Computed values

| Formula | Space group | Case | Method | Remark | Result |
|---|---|---|---|---|---|
| HCOOH* dissociation to CHOH* and O* on Rh(111) with 1.9 preadsorbed methylcyclopentadienyl groups per nm² | - | cell cross-section 1.57 nm^2 | rev-vdW-DF2 | - | O-C bond length in the transition state (breaking bond) 2.04 angstrom; ν$_{imag}$ of the transition state (magnitude, slab frozen) 380 cm-1; Q$_{ads}$^TS (Bader, net) -0.65 e; ZPE(TS) − ZPE(reactant state) -0.03 eV |
| amorphous Ga-Zn-O with Ga:Zn = 2:1 | - | nearest metal to an H on metal at an O vacancy holding two H (charge +2) | LAK ΔSCF on r2SCAN geometries | not checked against measurements; a learned potential made the glass; without the cell's charged background, about 0.2 eV higher per unit of positive charge; most sites include a lasting rearrangement of the glass | ΔE$_{B}$(Ga 2p) relative to the Ga average in the defect-free film (mean of 7 sites where the atom is Ga) 0.30 eV; lowest Ga 2p binding energy shift among 7 Ga sites with respect to the Ga average in the defect-free film -0.06 eV; Ga 2p chemical shift with respect to the average Ga 2p binding energy in the defect-free film, highest of 7 sites where that atom is gallium 0.81 eV; average Ga 2p binding energy of the 4 sites bonded to 3 O and 1 H minus the average for Ga in the defect-free film 0.19 eV; average Ga 2p binding energy of the 3 sites bonded to 4 O and 1 H minus the average for Ga in the defect-free film 0.45 eV |
| the aqueous cleavage of the Ge-O bond of Ge(OH)3-OGe(OH)3 (a cluster model of GeO2) by HF | - | 4 further explicit waters, etchant at 1 mol/L, associative path | LC-ωPBE-D3(BJ)/SMD//B3LYP-D4 | this method missed its lab check | effective activation Gibbs energy at 25 °C (maximum rise above the lowest preceding minimum, reactants and off-path minima included) 40.7 kJ mol⁻¹; log10 of the Eyring rate constant per bond (s⁻¹) at 25 °C and 1 M etchant 5.7 |
| hydrolysis of the Si–H bond of the silicon cluster model Si(SiH$_{3}$)$_{3}$-H in water | - | 6 additional explicit water molecules, pure water, direct pathway without an adduct | LC-ωPBE-D3(BJ)/SMD//B3LYP-D4 | this method missed its lab check | Gibbs free energy of activation ΔG‡ at 25 °C for the greatest climb from the reactants or any previously reached minimum 138.5 kJ mol⁻¹; log10 k (Eyring, per bond, k in s⁻¹, 25 °C, pure water) -11.5 |
| Ta4N3 | I4/mmm | Na migration by the interstitial mechanism, vacancy-ordered rock-salt structure | RPBE on r2SCAN geometries | not checked against measurements | activation energy for migration within the (001) plane 2.15 eV; migration energy for three-dimensional diffusion 2.57 eV; dissolution energy of Na at the rate-limiting saddle point (reference: bulk sodium) 10.86 eV |
| near-interface O vacancy in SiO$_{2}$/Si(110) | - | a-SiO$_{2}$ side, 0.7 Å from interface 1, site with 2 Si nearest neighbors | r2SCAN | one site in one model; shallow levels aren't counted | stable charge q for E$_{V}$ ≤ E$_{F}$ ≤ E$_{C}$ of Si 0.00 e |
| the reaction SiH3N(CH3)2* → N(CH3)2* + SiH3* on Mo(111) | - | - | RPBE//rev-vdW-DF2 | it probably has a faster way to split; no saddle was found on the path | activation energy along the proposed path, from the adsorbed reactant 0.52 eV; highest energy on the proposed pathway, relative to the vapor-phase reactant -0.65 eV |
| amorphous Ga2O3 | - | O atom (bonded to 3 Ga; 2.55 Å from the defect) (the higher in coupling of 2 such) at an O vacancy holding one H (charge +1; as H on metal; the missing O was bonded to 3 Ga; nearest metals Ga at 1.9 Å, Ga at 2.1 Å, Ga at 2.1 Å, Ga at 3.0 Å and Ga at 3.2 Å) | r2SCAN | such values missed their lab check; a learned potential made the glass; the sign means little, as η is near 1 | ¹⁷O quadrupole coupling constant (C_Q) 5.16 MHz; electric field gradient asymmetry parameter 0.90 |